RuFeO₄ in P2₁/c by DFT (r2SCAN) => largest atomic moment 3.61 μB, magnetisation 0.00 T, lead of parallel spins over the best other order -36 meV per magnetic atom
V5O4(PO4)2 in P-1 by DFT (r2SCAN) => net magnetic moment 0.00 μB/atom
Tb₈Ba₃C₄Cl₁₄ in P3̄ by r2SCAN+rVV10 => formation energy -2.15 eV/atom
ThZr2O6 in C2/c by DD-r2SCANH with spin-orbit coupling => excess of the least direct gap over the band gap by DD-r2SCANH 0.20 eV
CuB₉N₉I in P3 by r2SCAN+rVV10 => volume 11.0 Å³/atom
BeCO₃·H₂O in Pc by hybrid DFT (HSE06) => theoretical least direct gap 7.21 eV, density 1.91 g/cm³, energy above competing phases 46 meV/atom
TaAcBa₂O₆ in C2/m by DFT (r2SCAN) => net magnetic moment 0.00 μB/atom
ordered MnGa₀.₅Al₀.₅ in P4/mmm by DFT (r2SCAN) => net magnetic moment 0.00 μB/atom
Na₂RbBO₃ in Pmmn by G0W0 from r2SCAN, before the exciton => theoretical band gap by G0W0, before the exciton 6.48 eV
AlCaSiN₃ in P2₁ by DFT (r2SCAN) => density 3.25 g/cm³, energy above competing phases -27 meV/atom, cohesive energy 5.64 eV/atom; vs measured: AlCaSiN3 (Cmc21): density = 3.26 g/cm³ (Eu2+-activated phosphor)
CrCd₂SbO₆ in P2₁/c by DFT (PBE) => density 7.04 g/cm³, energy above competing phases 44 meV/atom, cohesive energy 4.08 eV/atom
AgBaBS₃ in P6̄ by hybrid DFT (HSE06) => theoretical least direct gap 3.52 eV
hexagonal FeInO3 in P63/mmc by DFT (r2SCAN) => magnetisation μ0M in r2SCAN 0.00 T
Sm2Cu2Cd in P4/mbm by DFT (r2SCAN) => volume 22.0 Å³/atom
orthorhombic VCrO₄ in Cmcm by DFT (r2SCAN) => bulk modulus 109 GPa; vs measured: bulk modulus = 63 GPa (VCrO4-type)
NiSb2O4 in P42/mbc by DFT (r2SCAN) => net magnetic moment 0.00 μB/atom